Calculated properties

| Compound | Space group | System | Theory | Remark | Result |
|---|---|---|---|---|---|
| monoclinic HfO2 | P21/c | Sn on Hf's site next to a vacancy of O, in its lowest form at each charge | HSE | the supercell may bias an open shell's anisotropy; it may have changed its form; not checked against measurements | transition level above the valence band top at -2% biaxial strain in the (001) plane (0/-1) 5.023 eV |
| 4H-SiC | P63mc | C on Si's site next to F on C's site, in its lowest form at each charge | HSE | a charge isn't stable at this strain; not checked against measurements | transition level above the valence band top at -2% biaxial strain in the (001) plane (+2/+1) 1.667 eV |